Task: estimate the DFT-r2SCAN result for the Nᵢ–Sc_Ga center in gallium nitride (GaN) (q = -1).
Answer: N Bader charge (one atom, 4.1 Å from the defect center) -1.61 e and Ga Bader charge (one atom, 4.1 Å from the defect center) 1.60 e

Task: estimate the DFT-r2SCAN result for the Hᵢ–Sc_Al center in aluminum nitride (AlN) (q = +1).
Answer: N Bader charge (one atom, 0.5 Å from the defect center) -2.06 e, average net Bader charge of 3 aluminum atoms at a distance of 2.1 Å from the defect centre 2.39 e, N Bader charge (one atom, 2.9 Å from the defect center) -2.40 e, average net Bader charge of 3 nitrogen atoms at a distance of 3.0 Å from the defect centre -2.24 e, average net Bader charge of 2 nitrogen atoms at a distance of 3.1 Å from the defect centre -2.40 e and average net Bader charge of 2 nitrogen atoms at a distance of 3.2 Å from the defect centre -2.39 e

Task: estimate the r2SCAN on r2SCAN+rVV10 geometries result for an N atom (bonded to 2 C and Si; one of 2 alike) of intact adsorbed SiH2(NEt2)2 on bare Ir(111) (coverage 0.63 per nm²) (remark: at best metastable, as a reacted form is lower).
Answer: ground-state Bader charge of N -1.56 e, q_Bader(N) with the core hole (hole charge included) -1.36 e, adsorbate Bader electron gain in the core-hole state (overstates charge transfer) 0.46 and spread of initial-state N 1s binding-energy shifts over like sites (maximum minus minimum) 0.25 eV